DFT results

an O vacancy in amorphous In-Zn oxide (In:Zn = 2:1) (23 sampled sites that can trap electrons, Fermi level at the conduction band minimum) was studied in DD-PBE0 (remark: a learned potential made the glass; not checked against measurements), where its fraction of sites with stable charge state 0 equals 30 %.